Simulation summary

rev-vdW-DF2 run on WMo3S7Se (P3m1) (remark: doubtful: it includes the strain energy of another functional's geometry) finished: ΔE_f = -0.97 eV/atom
r²SCAN run on CuZr (Cm) finished: ΔE_f = -0.15 eV/atom